Simulation summary

Hg3BeTe4 (space group P-4m2) by SevenNet-0 (machine-learned potential) -> single-crystal elastic constant C44 13.53 GPa, polycrystalline Poisson's ratio ν (Hill average) 0.378, polycrystalline longitudinal sound velocity 2.739 km s⁻¹, polycrystalline transverse sound velocity 1.214 km s⁻¹, Debye characteristic temperature from elastic data 127.7 K
PbSrBa (space group P4/nmm) by PET-OMat-S (machine-learned potential) -> single-crystal elastic constant C44 8.35 GPa, polycrystalline Poisson's ratio ν (Hill average) 0.260, polycrystalline longitudinal sound velocity 2.477 km s⁻¹, polycrystalline transverse sound velocity 1.411 km s⁻¹, Debye characteristic temperature from elastic data 131.5 K
CoCuNaTeSe (space group P3m1) by PET-OMat-S (machine-learned potential) -> single-crystal elastic constant C44 13.65 GPa, polycrystalline Poisson's ratio ν (Hill average) 0.326, polycrystalline longitudinal sound velocity 3.168 km s⁻¹, polycrystalline transverse sound velocity 1.610 km s⁻¹, Debye characteristic temperature from elastic data 192.7 K
Ni7Mo (space group Fm-3m) by GGA-PBEsol -> single-crystal elastic constant C44 140.2 GPa, polycrystalline Poisson's ratio ν (Hill average) 0.317, polycrystalline longitudinal sound velocity 6.225 km s⁻¹, polycrystalline transverse sound velocity 3.224 km s⁻¹, Debye characteristic temperature from elastic data 483.7 K
Sr8AuN4 (space group R-3m) by MACE-MPA-0 (machine-learned potential) -> single-crystal elastic constant C44 10.54 GPa, polycrystalline Poisson's ratio ν (Hill average) 0.280, polycrystalline longitudinal sound velocity 3.655 km s⁻¹, polycrystalline transverse sound velocity 2.022 km s⁻¹, Debye characteristic temperature from elastic data 218.7 K
TiNb2Pb (space group P42/mmc) by PET-OMat-S (machine-learned potential) (remark: doubtful: the cell is unstable against strain in DFT) -> single-crystal elastic constant C44 17.94 GPa, polycrystalline Poisson's ratio ν (Hill average) 0.436, polycrystalline longitudinal sound velocity 3.935 km s⁻¹, polycrystalline transverse sound velocity 1.321 km s⁻¹, Debye characteristic temperature from elastic data 166.9 K
LiYbSi (space group P-6m2) by MACE-MPA-0 (machine-learned potential) -> single-crystal elastic constant C44 21.03 GPa, polycrystalline Poisson's ratio ν (Hill average) 0.202, polycrystalline longitudinal sound velocity 3.432 km s⁻¹, polycrystalline transverse sound velocity 2.097 km s⁻¹, Debye characteristic temperature from elastic data 251.9 K
Cu12Mn3Sc (space group P4/mmm) by MACE-MPA-0 (machine-learned potential) (remark: not the ground state) -> single-crystal elastic constant C44 68.58 GPa, polycrystalline Poisson's ratio ν (Hill average) 0.344, polycrystalline longitudinal sound velocity 4.775 km s⁻¹, polycrystalline transverse sound velocity 2.328 km s⁻¹, Debye characteristic temperature from elastic data 329.6 K
Pd3Co3Pt2Ni2 (space group P4mm) by EAM (force field) -> single-crystal elastic constant C44 91.91 GPa, polycrystalline Poisson's ratio ν (Hill average) 0.359, polycrystalline longitudinal sound velocity 4.634 km s⁻¹, polycrystalline transverse sound velocity 2.174 km s⁻¹, Debye characteristic temperature from elastic data 310.3 K
ScTi2Mn3 (space group P4/mmm) by SevenNet-l3i5 (machine-learned potential) -> single-crystal elastic constant C44 3.41 GPa, polycrystalline Poisson's ratio ν (Hill average) 0.435
SrRaSTe (space group R3m), on the lattice of BaSrSTe by PET-MAD-S 1.6+D3(BJ) (machine-learned potential) -> single-crystal elastic constant C44 34.98 GPa, polycrystalline Poisson's ratio ν (Hill average) 0.324, polycrystalline longitudinal sound velocity 3.604 km s⁻¹, polycrystalline transverse sound velocity 1.841 km s⁻¹, Debye characteristic temperature from elastic data 188.9 K
Ni3Pd3Co (space group R3m) by EAM (force field) -> single-crystal elastic constant C44 45.47 GPa, polycrystalline Poisson's ratio ν (Hill average) 0.350, polycrystalline longitudinal sound velocity 4.716 km s⁻¹, polycrystalline transverse sound velocity 2.266 km s⁻¹, Debye characteristic temperature from elastic data 323.3 K